Simulation summary

reaction of H3PO4 with Si(OH)3–OSi(OH)3 (model compound for SiO2) that cleaves the Si–O linkage in aqueous solution, 1 additional explicit water molecule(s), etchant 1 mol/L, associative pathway / r²SCAN-D4/SMD//B3LYP-D4 (remark: this method missed its lab check) / Gibbs energy of the reactant complex relative to the separated reactants (25 °C): -13.0 kJ/mol / Gibbs energy of the first transition state relative to the separated reactants (Si-O forms and H transfer, 25 °C): 54.0 kJ/mol / Gibbs energy of the first intermediate relative to the separated reactants (adduct, 25 °C): 27.3 kJ/mol / Gibbs energy of the second transition state relative to the separated reactants (2 H transfers, 25 °C): 62.5 kJ/mol / Gibbs energy of the second intermediate relative to the separated reactants (adduct, 25 °C): 52.4 kJ/mol / Gibbs energy of the third transition state relative to the separated reactants (Si-O breaks, 25 °C): 60.7 kJ/mol
OH⁻-induced splitting of the Hf–N bond in the oxidized hafnium nitride surface model Hf(OH)3-NHHf(OH)3 under aqueous conditions, 3 extra explicit H2O, [etchant] = 1 M, hydrolysis pathway / ωB97M-V/C-PCM//B3LYP-D4 (remark: this method missed its lab check; includes the metal's uptake of water; the metal may hold too few waters; forms with a further bridge, which can be much lower, were left out) / Gibbs energy of the reactant complex relative to the separated reactants (25 °C): -261.2 kJ/mol / Gibbs energy of the transition state relative to the separated reactants (Hf-N breaks, 25 °C): -194.7 kJ/mol / Gibbs energy of the product complex relative to the separated reactants (25 °C): -279.1 kJ/mol
aqueous reaction of HF with Si(OH)3–NHSiH3 (a molecular model of silicon nitride) to cleave the Si–N linkage, no extra explicit H2O, [etchant] = 1 M, associative mechanism / DLPNO-CCSD(T)/CBS//B3LYP-D4 plus ωB97M-V/SMD solvation (remark: this method missed its lab check) / Gibbs energy of the reactant complex relative to the separated reactants (25 °C): 7.4 kJ/mol / Gibbs energy of the first transition state relative to the separated reactants (Si-F forms and H transfer, 25 °C): 60.3 kJ/mol / Gibbs energy of the intermediate relative to the separated reactants (adduct, 25 °C): -37.3 kJ/mol / Gibbs energy of the second transition state relative to the separated reactants (Si-N breaks, 25 °C): -26.4 kJ/mol / Gibbs energy of the product complex relative to the separated reactants (25 °C): -56.3 kJ/mol
Si-Si bond-breaking attack of OH⁻(aq) on the Si(SiH3)2(OH)-SiH3 cluster model of silicon, microsolvated by 2 extra waters, 1 mol/L etchant, associative route / DLPNO-CCSD(T)/CBS//B3LYP-D4 plus ωB97M-V/SMD solvation (remark: this method missed its lab check) / Gibbs energy of the reactant complex relative to the separated reactants (25 °C): -33.7 kJ/mol / Gibbs energy of the first transition state relative to the separated reactants (Si-O forms and H transfer, 25 °C): 30.3 kJ/mol / Gibbs energy of the first intermediate relative to the separated reactants (adduct, 25 °C): 8.8 kJ/mol / Gibbs energy of the second transition state relative to the separated reactants (Si-Si breaks, 25 °C): 22.0 kJ/mol / Gibbs energy of the second intermediate relative to the separated reactants (with the bond broken and a new group on the center, 25 °C): -2.2 kJ/mol / Gibbs energy of the third transition state relative to the separated reactants (H transfer, 25 °C): 1.2 kJ/mol
attack by two HF(aq) on the SiN_x model cluster Si(OH)3-NHSi(OH)3 with rupture of the Si–N bond, microsolvated by 3 additional H2O, c(preassociated etchant) = 1 mol/L, associative path / PBE0-D3(BJ)/SMD//B3LYP-D4 (remark: this method missed its lab check) / Gibbs energy of the reactant complex relative to the separated reactants (25 °C): 9.4 kJ/mol / Gibbs energy of the first transition state relative to the separated reactants (Si-F forms and 2 H transfers, 25 °C): 37.1 kJ/mol / Gibbs energy of the intermediate relative to the separated reactants (adduct, 25 °C): -10.0 kJ/mol / Gibbs energy of the second transition state relative to the separated reactants (Si-N breaks, 25 °C): 2.4 kJ/mol / Gibbs energy of the product complex relative to the separated reactants (25 °C): -59.2 kJ/mol
reaction Si(SiH3)F2-SiH3 + H2O (Si-Si cleavage, aqueous, Si cluster model), no-adduct direct mechanism, +1 explicit H2O, neat water / DLPNO-CCSD(T)/CBS//B3LYP-D4 plus ωB97M-V/SMD solvation (remark: this method missed its lab check) / Gibbs energy of the reactant complex relative to the separated reactants (25 °C): 22.9 kJ/mol / Gibbs energy of the transition state relative to the separated reactants (Si-O forms, Si-Si breaks and H transfer, 25 °C): 121.4 kJ/mol / Gibbs energy of the product complex relative to the separated reactants (25 °C): -99.7 kJ/mol
the aqueous cleavage of the Zr-O bond of Zr(OH)3-OZr(OH)3 (a cluster model of ZrO2) by HF, 2 further explicit waters, etchant at 1 mol/L, a path on which the metal first binds the new group / LC-ωPBE-D3(BJ)/SMD//B3LYP-D4 (remark: this method missed its lab check; includes the metal's uptake of water; the metal may hold too few waters; forms with a further bridge, which can be much lower, were left out) / Gibbs energy of the reactant complex relative to the separated reactants (25 °C): -44.0 kJ/mol / Gibbs energy of the first transition state relative to the separated reactants (Zr-F forms, 25 °C): -25.5 kJ/mol / Gibbs energy of the first intermediate relative to the separated reactants (with the bond whole and a new group other than water on the metal, 25 °C): -94.1 kJ/mol / Gibbs energy of the second transition state relative to the separated reactants (H transfer, 25 °C): -44.1 kJ/mol / Gibbs energy of the second intermediate relative to the separated reactants (with the bond whole and a new group other than water on the metal, 25 °C): -101.8 kJ/mol / Gibbs energy of the third transition state relative to the separated reactants (Zr-O breaks, 25 °C): -52.1 kJ/mol
Sn–O bond cleavage in Sn(CH3)(OH)2-OSn(OH)2CH3 (tin-oxo photoresist cluster model) by H2SO4 in aqueous solution, 3 extra explicit H2O, [preassociated etchant] = 1 M, via initial coordination of the entering group to the metal / ωB97M-V/SMD//B3LYP-D4 (remark: this method missed its lab check; includes the metal's uptake of water; the metal may hold too few waters; forms with a further bridge, which can be much lower, were left out) / Gibbs energy of the reactant complex relative to the separated reactants (25 °C): -67.1 kJ/mol / Gibbs energy of the first transition state relative to the separated reactants (Sn-O forms, 25 °C): -53.1 kJ/mol
HF2⁻-induced splitting of the Hf–N bond in the oxidized hafnium nitride surface model HfF3-NH2 under aqueous conditions, 3 additional explicit H₂O, etchant at 1 mol L⁻¹, path starting with binding of the new group at the metal center / ωB97M-V/C-PCM//B3LYP-D4 (remark: this method missed its lab check; includes the metal's uptake of water; the metal may hold too few waters) / Gibbs energy of the reactant complex relative to the separated reactants (25 °C): -191.4 kJ/mol / Gibbs energy of the first transition state relative to the separated reactants (Hf-F forms and H transfer, 25 °C): -162.1 kJ/mol / Gibbs energy of the first intermediate relative to the separated reactants (with the bond whole and a new group other than water on the metal, 25 °C): -224.7 kJ/mol / Gibbs energy of the second transition state relative to the separated reactants (Hf-F forms, 25 °C): -193.1 kJ/mol / Gibbs energy of the second intermediate relative to the separated reactants (with the bond whole and a new group other than water on the metal, 25 °C): -260.2 kJ/mol / Gibbs energy of the third transition state relative to the separated reactants (Hf-N breaks, 25 °C): -221.1 kJ/mol
the aqueous cleavage of the Si-P bond of SiF3-PH2 (a cluster model of phosphorus-doped silicon) by HF, 3 further explicit waters, etchant at 1 mol/L, associative path / r²SCAN-D4/SMD//B3LYP-D4 (remark: this method missed its lab check) / Gibbs energy of the reactant complex relative to the separated reactants (25 °C): 33.3 kJ/mol / Gibbs energy of the first transition state relative to the separated reactants (Si-F forms and 2 H transfers, 25 °C): 29.0 kJ/mol / Gibbs energy of the first intermediate relative to the separated reactants (adduct, 25 °C): 1.1 kJ/mol / Gibbs energy of the second transition state relative to the separated reactants (2 H transfers, 25 °C): 20.0 kJ/mol / Gibbs energy of the second intermediate relative to the separated reactants (adduct, 25 °C): -22.5 kJ/mol / Gibbs energy of the third transition state relative to the separated reactants (Si-O forms, 25 °C): -13.5 kJ/mol
attack by two HF(aq) on the SiN_x model cluster Si(OH)2F-NHSiH3 with rupture of the Si–N bond, microsolvated by 3 additional H2O, c(preassociated etchant) = 1 mol/L, associative path / ωB97M-V/C-PCM//B3LYP-D4 (remark: this method missed its lab check) / Gibbs energy of the reactant complex relative to the separated reactants (25 °C): 21.9 kJ/mol / Gibbs energy of the first transition state relative to the separated reactants (Si-F forms, 25 °C): 45.6 kJ/mol / Gibbs energy of the intermediate relative to the separated reactants (adduct, 25 °C): -8.9 kJ/mol / Gibbs energy of the second transition state relative to the separated reactants (Si-N breaks, 25 °C): 3.8 kJ/mol / Gibbs energy of the product complex relative to the separated reactants (25 °C): -65.6 kJ/mol
aqueous-phase Si–N bond cleavage of Si(SiH3)2(NH2)–NHSiH3 (Si-rich nitride cluster) by HF2⁻ ion, microsolvated by 3 extra waters, 1 mol/L etchant, associative route / LC-ωPBE-D3(BJ)/SMD//B3LYP-D4 (remark: this method missed its lab check) / Gibbs energy of the reactant complex relative to the separated reactants (25 °C): 24.2 kJ/mol / Gibbs energy of the first intermediate relative to the separated reactants (adduct, 25 °C): -18.7 kJ/mol / Gibbs energy of the second transition state relative to the separated reactants (Si-F forms, 25 °C): 36.1 kJ/mol / Gibbs energy of the second intermediate relative to the separated reactants (adduct, 25 °C): 9.4 kJ/mol / Gibbs energy of the third intermediate relative to the separated reactants (adduct, 25 °C): 17.0 kJ/mol / Gibbs energy of the fourth transition state relative to the separated reactants (H transfer, 25 °C): 33.6 kJ/mol
H3PO4-driven Si-O bond-breaking step of Si(CH3)2-O within the low-k organosilicate model ring Si(CH3)2O(SiH2O), in water, microsolvated by 3 extra waters, 1 mol/L etchant, associative route / ωB97M-V/SMD//B3LYP-D4 (remark: this method missed its lab check) / Gibbs energy of the reactant complex relative to the separated reactants (25 °C): 28.5 kJ/mol / Gibbs energy of the first transition state relative to the separated reactants (Si-O forms, 25 °C): 32.8 kJ/mol / Gibbs energy of the first intermediate relative to the separated reactants (adduct, 25 °C): 29.7 kJ/mol / Gibbs energy of the second intermediate relative to the separated reactants (adduct, 25 °C): 47.1 kJ/mol / Gibbs energy of the third transition state relative to the separated reactants (Si-O breaks, 25 °C): 53.3 kJ/mol / Gibbs energy of the product complex relative to the separated reactants (25 °C): -84.2 kJ/mol
aqueous H2O2 with HF oxidizing the Ge-Ge bond of the germanium model cluster GeH2(OH)-GeH3, nonconcerted oxidation, 3 additional explicit H₂O, 1 M preformed etchant complex / ωB97M-V/C-PCM//B3LYP-D4 (remark: this method missed its lab check) / Gibbs energy of the reactant complex relative to the separated reactants (25 °C): 18.0 kJ/mol / Gibbs energy of the intermediate relative to the separated reactants (adduct, 25 °C): 20.2 kJ/mol / Gibbs energy of the product complex relative to the separated reactants (25 °C): -357.9 kJ/mol
the aqueous cleavage of the Mo-O bond of MoO2(OH)-OMoO2OH (a cluster model of MoO3) by NH2OH (by its O), 3 further explicit waters, etchant at 1 mol/L, a path on which the metal first binds the new group / PBE0-D3(BJ)/SMD//B3LYP-D4 (remark: this method missed its lab check; includes the metal's uptake of water; the metal may hold too few waters; forms with a further bridge, which can be much lower, were left out) / Gibbs energy of the reactant complex relative to the separated reactants (25 °C): -30.8 kJ/mol / Gibbs energy of the first transition state relative to the separated reactants (Mo-O forms and H transfer, 25 °C): -22.9 kJ/mol / Gibbs energy of the intermediate relative to the separated reactants (with the bond whole and a new group other than water on the metal, 25 °C): -33.3 kJ/mol / Gibbs energy of the second transition state relative to the separated reactants (Mo-O breaks, 25 °C): 0.9 kJ/mol / Gibbs energy of the product complex relative to the separated reactants (25 °C): -7.0 kJ/mol
H2SO5-induced oxidation in water of the Si–Ge linkage in a SiH3–GeH3 cluster representing SiGe, 3 extra waters included explicitly, relative to the preassociated etchant at 1 M, single-step oxidation path / ωB97M-V/SMD//B3LYP-D4 (remark: this method missed its lab check) / Gibbs energy of the reactant complex relative to the separated reactants (25 °C): 28.1 kJ/mol / Gibbs energy of the transition state relative to the separated reactants (Si-O forms, Ge-O forms, Si-Ge breaks, O-O breaks and 2 H transfers, 25 °C): 133.7 kJ/mol / Gibbs energy of the product complex relative to the separated reactants (25 °C): -422.7 kJ/mol
the aqueous cleavage of the Mo-O bond of MoO2(OH)-OMoO2OH (a cluster model of MoO3) by acid hydrolysis with H3O⁺, 6 further explicit waters, etchant at 1 mol/L, hydrolysis / r²SCAN-D4/SMD//B3LYP-D4 (remark: this method missed its lab check; includes the metal's uptake of water; the metal may hold too few waters; forms with a further bridge, which can be much lower, were left out) / Gibbs energy of the reactant complex relative to the separated reactants (25 °C): -7.0 kJ/mol / Gibbs energy of the transition state relative to the separated reactants (Mo-O breaks, 25 °C): 27.5 kJ/mol / Gibbs energy of the product complex relative to the separated reactants (25 °C): 19.1 kJ/mol
Ge–O scission in Ge(OH)3-OH(aq) by HF + H3O⁺, microsolvated by 3 additional H2O, c(preassociated etchant) = 1 mol/L, associative path / ωB97M-V/SMD//B3LYP-D4 (remark: this method missed its lab check) / Gibbs energy of the reactant complex relative to the separated reactants (25 °C): 22.7 kJ/mol / Gibbs energy of the first transition state relative to the separated reactants (Ge-F forms and 2 H transfers, 25 °C): 33.6 kJ/mol / Gibbs energy of the intermediate relative to the separated reactants (adduct, 25 °C): -2.8 kJ/mol / Gibbs energy of the second transition state relative to the separated reactants (Ge-O breaks, 25 °C): 15.6 kJ/mol / Gibbs energy of the product complex relative to the separated reactants (25 °C): 6.0 kJ/mol
the aqueous oxidation of the Ge-Ge bond of GeH3-GeH3 (a cluster model of germanium) by peracetic acid with HF, 3 further explicit waters, etchant at 1 mol/L, its parts already together, one-step oxidation / r²SCAN-D4/SMD//B3LYP-D4 (remark: this method missed its lab check) / Gibbs energy of the reactant complex relative to the separated reactants (25 °C): 27.8 kJ/mol / Gibbs energy of the transition state relative to the separated reactants (2 Ge-O bonds form, Ge-Ge breaks, O-O breaks and H transfer, 25 °C): 95.7 kJ/mol / Gibbs energy of the product complex relative to the separated reactants (25 °C): -332.7 kJ/mol
aqueous cleavage of the Si-O bond of Si(OH)F2-OH by HF2⁻ with NH4⁺, microsolvated by 3 additional H2O, c(preassociated etchant) = 1 mol/L, associative path / ωB97M-V/SMD//B3LYP-D4 (remark: this method missed its lab check) / Gibbs energy of the reactant complex relative to the separated reactants (25 °C): 11.9 kJ/mol / Gibbs energy of the first transition state relative to the separated reactants (Si-F forms and H transfer, 25 °C): 25.8 kJ/mol / Gibbs energy of the first intermediate relative to the separated reactants (adduct, 25 °C): -6.6 kJ/mol / Gibbs energy of the second intermediate relative to the separated reactants (adduct, 25 °C): 11.5 kJ/mol / Gibbs energy of the third transition state relative to the separated reactants (Si-O breaks, 25 °C): 26.7 kJ/mol / Gibbs energy of the product complex relative to the separated reactants (25 °C): -22.4 kJ/mol
reaction of the OH⁻ anion with Ge(SiH3)(OH)2–SiH3 (model compound for SiGe) that cleaves the Ge–Si linkage in water, no extra explicit H2O, [etchant] = 1 M, associative mechanism / r²SCAN-D4/SMD//B3LYP-D4 (remark: this method missed its lab check; with so few waters the separated reactants lie too high, so the etchant seems too reactive) / Gibbs energy of the reactant complex relative to the separated reactants (25 °C): -38.8 kJ/mol / Gibbs energy of the first transition state relative to the separated reactants (Ge-O forms and H transfer, 25 °C): -4.7 kJ/mol / Gibbs energy of the first intermediate relative to the separated reactants (adduct, 25 °C): -27.0 kJ/mol / Gibbs energy of the second transition state relative to the separated reactants (Ge-Si breaks, 25 °C): 8.9 kJ/mol / Gibbs energy of the second intermediate relative to the separated reactants (with the bond broken and a new group on the center, 25 °C): 5.1 kJ/mol / Gibbs energy of the third transition state relative to the separated reactants (H transfer, 25 °C): 8.3 kJ/mol
Si–N bond cleavage in Si(CH3)2(NH2)-NHSiH3 (SiCN cluster model) by HO2⁻ in aqueous solution with the anion's O–O bond left intact, microsolvated by 3 extra waters, 1 mol/L etchant, associative route / r²SCAN-D4/SMD//B3LYP-D4 (remark: this method missed its lab check) / Gibbs energy of the reactant complex relative to the separated reactants (25 °C): 6.6 kJ/mol / Gibbs energy of the first transition state relative to the separated reactants (Si-O forms, 25 °C): 61.2 kJ/mol / Gibbs energy of the intermediate relative to the separated reactants (adduct, 25 °C): 48.1 kJ/mol / Gibbs energy of the second transition state relative to the separated reactants (Si-N breaks and H transfer, 25 °C): 66.0 kJ/mol / Gibbs energy of the product complex relative to the separated reactants (25 °C): -8.9 kJ/mol
H2O2-induced oxidation in water of the Zn–Se linkage in a Zn(OH)(H2O)2–SeH cluster representing ZnSe, stepwise oxidative pathway, 1 M etchant, 3 added explicit waters / PBE0-D3(BJ)/SMD//B3LYP-D4 (remark: this method missed its lab check; includes the metal's uptake of water; the metal may hold too few waters) / Gibbs energy of the reactant complex relative to the separated reactants (25 °C): -14.5 kJ/mol / Gibbs energy of the first transition state relative to the separated reactants (Zn-O forms, 25 °C): 25.4 kJ/mol / Gibbs energy of the intermediate relative to the separated reactants (with the bond whole and a new group other than water on the metal, 25 °C): -13.1 kJ/mol / Gibbs energy of the second transition state relative to the separated reactants (Se-O forms, Zn-Se breaks, O-O breaks and H transfer, 25 °C): 88.5 kJ/mol / Gibbs energy of the product complex relative to the separated reactants (25 °C): -163.9 kJ/mol
F⁻-induced Si–H bond scission in the SiGeSn model cluster Si(SiH3)(SnH3)(OH)–H in water, microsolvated by 3 extra waters, 1 mol/L etchant, associative route / ωB97M-V/SMD//B3LYP-D4 (remark: this method missed its lab check) / Gibbs energy of the reactant complex relative to the separated reactants (25 °C): 18.8 kJ/mol / Gibbs energy of the intermediate relative to the separated reactants (adduct, 25 °C): 29.0 kJ/mol / Gibbs energy of the second transition state relative to the separated reactants (Si-H breaks and 3 H transfers, 25 °C): 88.1 kJ/mol / Gibbs energy of the product complex relative to the separated reactants (25 °C): -41.9 kJ/mol
the aqueous cleavage of the Al-N bond of Al(OH)F(H2O)-NHAl(OH)2(H2O) (a cluster model of AlN) by HF with H3O⁺, 3 further explicit waters, etchant at 1 mol/L, its parts already together, a path on which the metal first binds the new group / ωB97M-V/C-PCM//B3LYP-D4 (remark: this method missed its lab check; includes the metal's uptake of water; the metal may hold too few waters; forms with a further bridge, which can be much lower, were left out) / Gibbs energy of the reactant complex relative to the separated reactants (25 °C): -77.3 kJ/mol / Gibbs energy of the first transition state relative to the separated reactants (Al-F forms, 25 °C): -63.2 kJ/mol / Gibbs energy of the intermediate relative to the separated reactants (with the bond whole and a new group other than water on the metal, 25 °C): -102.8 kJ/mol / Gibbs energy of the second transition state relative to the separated reactants (Al-N breaks, 25 °C): -48.1 kJ/mol / Gibbs energy of the product complex relative to the separated reactants (25 °C): -173.6 kJ/mol
aqueous reaction of water with the SnO2 model cluster SnF3-OSn(OH)3 that breaks the Sn–O bond, hydrolysis in pure H₂O, 3 explicit waters in addition to the reactants / ωB97M-V/SMD//B3LYP-D4 (remark: this method missed its lab check; includes the metal's uptake of water; the metal may hold too few waters; forms with a further bridge, which can be much lower, were left out) / Gibbs energy of the reactant complex relative to the separated reactants (25 °C): -173.3 kJ/mol / Gibbs energy of the transition state relative to the separated reactants (Sn-O breaks, 25 °C): -108.5 kJ/mol / Gibbs energy of the product complex relative to the separated reactants (25 °C): -139.9 kJ/mol
aqueous cleavage of the Si-O bond of Si(OH)3-OAs(OH)2 (a cluster model of arsenic-doped oxide) by HF with H3PO4, microsolvated by 3 additional H2O, c(preassociated etchant) = 1 mol/L, associative path / r²SCAN-D4/SMD//B3LYP-D4 (remark: this method missed its lab check) / Gibbs energy of the reactant complex relative to the separated reactants (25 °C): 1.7 kJ/mol / Gibbs energy of the first transition state relative to the separated reactants (Si-F forms and H transfer, 25 °C): 39.6 kJ/mol / Gibbs energy of the first intermediate relative to the separated reactants (adduct, 25 °C): 9.2 kJ/mol / Gibbs energy of the second transition state relative to the separated reactants (H transfer, 25 °C): 12.5 kJ/mol / Gibbs energy of the second intermediate relative to the separated reactants (adduct, 25 °C): 19.1 kJ/mol / Gibbs energy of the third transition state relative to the separated reactants (Si-O breaks, 25 °C): 28.0 kJ/mol
Si-O scission by H3PO4(aq) in SiF3-OHf(OH)3 (Hf silicate cluster), microsolvated by 3 extra waters, 1 mol/L etchant, associative route / LC-ωPBE-D3(BJ)/SMD//B3LYP-D4 (remark: this method missed its lab check; includes the metal's uptake of water; the metal may hold too few waters; forms with a further bridge, which can be much lower, were left out) / Gibbs energy of the reactant complex relative to the separated reactants (25 °C): -60.3 kJ/mol / Gibbs energy of the first transition state relative to the separated reactants (Si-O forms, 25 °C): -32.1 kJ/mol / Gibbs energy of the first intermediate relative to the separated reactants (adduct, 25 °C): -63.8 kJ/mol / Gibbs energy of the second transition state relative to the separated reactants (H transfer, 25 °C): -24.9 kJ/mol / Gibbs energy of the second intermediate relative to the separated reactants (adduct, 25 °C): -42.4 kJ/mol / Gibbs energy of the third transition state relative to the separated reactants (Si-O breaks, 25 °C): -3.0 kJ/mol
reaction of HF with Ti(OH)3–OTi(OH)3 (model compound for TiO2) that cleaves the Ti–O linkage in aqueous solution, 1 further explicit water, [etchant] = 1 M, path with the metal binding the incoming group first / LC-ωPBE-D3(BJ)/SMD//B3LYP-D4 (remark: this method missed its lab check; includes the metal's uptake of water; the metal may hold too few waters; forms with a further bridge, which can be much lower, were left out) / Gibbs energy of the reactant complex relative to the separated reactants (25 °C): 13.5 kJ/mol / Gibbs energy of the intermediate relative to the separated reactants (with the bond whole and a new group other than water on the metal, 25 °C): -28.2 kJ/mol / Gibbs energy of the second transition state relative to the separated reactants (Ti-O breaks, 25 °C): 20.8 kJ/mol / Gibbs energy of the product complex relative to the separated reactants (25 °C): 4.5 kJ/mol
reaction of H3PO4 with Ge(OGeH3)2(OH)–OGeH3 (model compound for GeO2) that cleaves the Ge–O linkage in aqueous solution, microsolvated by 3 extra waters, 1 mol/L etchant, associative route / ωB97M-V/SMD//B3LYP-D4 (remark: this method missed its lab check) / Gibbs energy of the reactant complex relative to the separated reactants (25 °C): 4.7 kJ/mol / Gibbs energy of the first transition state relative to the separated reactants (Ge-O forms, 25 °C): 26.9 kJ/mol / Gibbs energy of the first intermediate relative to the separated reactants (adduct, 25 °C): 21.5 kJ/mol / Gibbs energy of the second transition state relative to the separated reactants (2 H transfers, 25 °C): 40.4 kJ/mol / Gibbs energy of the second intermediate relative to the separated reactants (adduct, 25 °C): 15.2 kJ/mol / Gibbs energy of the third transition state relative to the separated reactants (Ge-O breaks, 25 °C): 33.1 kJ/mol
the aqueous oxidation of the Ge-Si bond of GeH(SiH3)(OH)-SiH3 (a cluster model of SiGe) by H2O2 with NH3, 3 further explicit waters, etchant at 1 mol/L, its parts already together, multistep oxidation / PBE0-D3(BJ)/SMD//B3LYP-D4 (remark: this method missed its lab check) / Gibbs energy of the reactant complex relative to the separated reactants (25 °C): 20.4 kJ/mol / Gibbs energy of the first transition state relative to the separated reactants (Si-O forms and H transfer, 25 °C): 51.1 kJ/mol / Gibbs energy of the intermediate relative to the separated reactants (with the bond whole, 25 °C): 38.7 kJ/mol / Gibbs energy of the second transition state relative to the separated reactants (Ge-O forms, Ge-Si breaks, O-O breaks and 2 H transfers, 25 °C): 59.0 kJ/mol / Gibbs energy of the product complex relative to the separated reactants (25 °C): -407.4 kJ/mol
cleavage of the Ti-N bond by aqueous F⁻ in the TiF3-NH2 cluster model of an oxidized Ti nitride surface, 3 additional explicit H₂O, etchant at 1 mol L⁻¹, path starting with binding of the new group at the metal center / PBE0-D3(BJ)/SMD//B3LYP-D4 (remark: this method missed its lab check; includes the metal's uptake of water; the metal may hold too few waters) / Gibbs energy of the reactant complex relative to the separated reactants (25 °C): -91.3 kJ/mol